Simulation summary

r2SCAN+U with the gap of HSE06, with independent particles gives GdV<sub>2</sub>O<sub>4</sub> (Fddd) a k (film, λ = 248 nm) of 0.44 and a real part of the film's complex refractive index at 248 nm of 2.29.